Computed values

Crystal	Symmetry	Method	Remark	Formation energy [eV per atom]
Al4N2PSb	Pm	SevenNet-0 (machine-learned potential)	-	-0.6
TiNb2Al2	P4/mbm	HSE	-	-0.4
TiIrCuAl6	P4mm	PET-OMat-S (machine-learned potential)	-	-0.3
ScTa2Ga4	I4/mmm	DFT-LDA	doubtful: it includes the strain energy of another functional's geometry	-0.4
BaAuSn	P-6m2	HSE	-	-0.7
CdNbPt2	P4/mmm	optB88-vdW	-	-0.6
BeZnGe2Sb3P	P1	PET-OMat-S (machine-learned potential)	-	0.0
Sr2PtRh3	R-3m	r²SCAN	-	-0.5
SrMg2AsBi	P3m1	r²SCAN	-	-0.9
Zn2MnI6	P-31m	DFT-LDA	doubtful: it includes the strain energy of another functional's geometry	-0.7
NaLa2InTe4	P2/m	MACE-MPA-0 (machine-learned potential)	-	-1.3
YLu2F3Br6	C2/m	HSE06+D3(BJ)	-	-2.9
SrMgAu2Si2	P-3m1	r2SCAN+rVV10	-	-0.5
Ti2MnB6	R-3m	HSE	-	-0.7
CdAg2ZrS4	I-4	AM05	doubtful: it includes the strain energy of another functional's geometry	-0.6
Pt6AgSb	Fm-3m	DFT-LDA	-	-0.1
MgCoNi2C	P4/mmm	DFT-LDA	-	-0.2
Ti5Co	P4/mmm	AM05	-	-0.1
ordered Sn0.5Si0.5PbO4	Immm	r²SCAN	-	-1.5
ZrAgCu4	F-43m	r2SCAN-L	doubtful: it includes the strain energy of another functional's geometry	-0.1
Al3As2Sb	Imm2	PBEsol+D3	doubtful: it includes the strain energy of another functional's geometry	-0.3
Hf3AlN2	Immm	r2SCAN+SOC	doubtful: it includes the strain energy of another functional's geometry	-0.9
HfZr2Nb6Mo3	Cmmm	HSE	-	0.0
CuRh3	P4/mmm	r²SCAN	-	0.0
Sn2HfTe6	C2/m	HSE	doubtful: it includes the strain energy of another functional's geometry	-0.3
Na2PtI6	R-3	optB86b-vdW	doubtful: it includes the strain energy of another functional's geometry	-1.0
ScRhAg2	I4/mmm	MS2	-	-0.4
Zn2Sb	P63/mmc	r²SCAN	-	0.2
CaCu2SeS	C2/m	PET-MAD-S 1.6 (machine-learned potential)	-	-1.0
lead bismuth oxybromide	I4mm	r²SCAN	-	-1.4
AgAs3O6	P2/m	GGA-PBEsol	-	-0.6
TiRh2Zn	Pmmm	GGA-PBEsol	-	-0.7